[r2SCAN+U+rVV10] RbVCl3 (P63/mmc): conduction-band density-of-states effective mass = 11 mₑ, effective density of states at the conduction band edge at 300 K = 9.7e+20 cm⁻³, gap to the next-higher conduction band in the same spin channel = 0.00 eV, hole mass = 10 mₑ, effective hole mass for density of states calculations = 13 mₑ, effective density of states for holes at T = 300 K = 1.1e+21 cm⁻³